Calculations on YGa2Ge2 (P-3m1) with MS2 (remark: doubtful: it includes the strain energy of another functional's geometry) yield a ΔE_f of -0.40 eV per atom. With PET-OMat-S (machine-learned potential), we obtain for MnInGaTe4 (I-4) (remark: not the ground state) a Hill-averaged shear modulus G_H of 13.17 GPa, a Hill-averaged Young's modulus of 33.46 GPa, a C11 of 33.53 GPa, a C12 of 19.66 GPa, a C13 of 18.32 GPa and a C33 of 38.73 GPa. With rev-vdW-DF2+SOC, we obtain for MnSnS4 (P2/m) (applied [010]–[001] shear of +4.5%) a net magnetization of 0.49 μB per atom. Calculations on CrLi8 (I4/mmm) (on the lattice of CrAu8) with r2SCAN yield a softest optical mode frequency at q = 0 (negative if unstable) of 145.7 cm^-1. Calculations on BiInO2S (P4mm) (at the lattice parameters of BiGaO2S) with r2SCAN yield an average nearest-neighbor distance ⟨d_NN⟩ of 2.176 Å and an average nearest-neighbor distance at the 5-coordinate In site of 2.132 Å. Calculations on Au2Cu (C2/m) with HSE06 yield a density of states within about 0.4 eV of the Fermi energy of 0.243 states/eV per atom. Calculations on NbRhPb (F-43m) with WC yield a theoretical minimum direct band gap of 1.013 eV. With PBEsol, we obtain for WRuAl (I4mm) a bulk resistivity at room temperature of 14.7 μΩ·cm. Calculations on AgCNS (C2/c) (+4.5% shear strain between [010] and [100]) with r2SCAN (remark: doubtful: it relaxed to a cell whose proportions differ from the given one's by over 8%) yield a softest optical mode frequency at q = 0 (negative if unstable) of 22.95 cm^-1, a mean electronic dielectric constant ε_∞ of 4.408 and a directionally averaged long-wavelength refractive index of 2.099. With CHGNet 0.3.0 (machine-learned potential), we obtain for Pb3SnSe4 (R-3m) a softest optical mode frequency at q = 0 (negative if unstable) of 17.86 cm^-1. Calculations on Mg3Nb2O8 (C2/m) with BLYP yield a volume per atom of 12.5 A^3/atom. Calculations on ordered CaS0.25Se0.75 (Cmmm) (ε_biax = -3.6% in the (001) plane, all other strains zero) with r2SCAN+D4 yield a theoretical minimum direct band gap of 2.262 eV. Calculations on AsOF (Pna2_1) (+2% axial strain in the [001] direction) with r2SCAN+D3(BJ) yield a strain energy per atom of 0.457 meV atom⁻¹ and a σ (uniaxial, tension positive) of 0.437 GPa. Calculations on ZnTiF6 (Fm-3m) (-3% biaxial strain in the (001) plane) with r2SCAN yield a strain energy per atom of 21.64 meV atom⁻¹ and an average in-plane normal stress (+ tensile, − compressive) of -8.665 GPa. Calculations on AuSn2Sb (R-3m) with PBEsol yield a volume per atom of 25.1 A^3/atom. With HSE06, we obtain for Mg3NbSbO8 (R3m) an energy relative to the composition-weighted average of Mg3Sb2O8 and Mg3Nb2O8 in their R-3m forms of -0.977 meV atom⁻¹. Calculations on Y2Se3 (P21/m) with PET-OMAD-S (machine-learned potential) yield a Hill-averaged shear modulus G_H of 20.32 GPa, a Hill-averaged Young's modulus of 49.76 GPa, a VRH Poisson's ratio of 0.225, a longitudinal sound velocity v_l (polycrystalline) of 3.421 km s⁻¹, a transverse sound velocity v_t of the polycrystalline aggregate of 2.039 km s⁻¹ and a θ_D from the mean sound velocity of 220.8 K. With PET-OMat-S (machine-learned potential), we obtain for NbPdS2 (R-3m) a volume per atom of 18.1 A^3/atom. With PBEsol, we obtain for Au2Cu2In (C2/m) a softest optical mode frequency at q = 0 (negative if unstable) of 68.25 cm^-1, an electron-phonon coupling strength λ of 0.374 and an electronic mean free path ℓ at 300 K of 12.95 nm. Calculations on Ca2Pd3Al (R-3m) with PBEsol yield a density of states within about 0.2 eV of the Fermi energy of 0.392 states/eV per atom, a Hill-averaged shear modulus G_H of 39.92 GPa, a Hill-averaged Young's modulus of 105.2 GPa, a C11 of 168.8 GPa, a C12 of 55.76 GPa and a C13 of 61.22 GPa. Calculations on ordered Ga0.5Al0.5P (P-4m2) (P = 3 GPa) with r2SCAN yield a volume per atom of 19.7 A^3/atom. Calculations on Ag2AlGaS3Te (P1) with HSE06 yield a theoretical bandgap of 2.31 eV. With r2SCAN, we obtain for Cr2MoMn (R-3m) (remark: doubtful) a volume per atom of 13.5 A^3/atom. Calculations on TiSiC2 (R3m) (+1% axial strain in the [0001] direction) with HSE06 yield a theoretical minimum direct band gap of 2.158 eV.